First-principles data

We ran PBEsol ΔSCF on r2SCAN+rVV10 geometries on a surface W atom (bonded to 10 W, and to 2 C of the adsorbate; 0.1 Å above the adsorbate-free surface's top heavy atom; one of 2 alike) beside intact adsorbed benzene on bare W(110) slab (surface coverage 0.88 nm⁻²) (remark: its lab check passed, but had no case like this) and found that its binding energy of the W 4f7/2 photoemission line (zero at the Fermi level, calibrated using one measured line) is 31.23 eV and its XPS chemical shift of W 4f7/2 from the substrate component is -0.16 eV.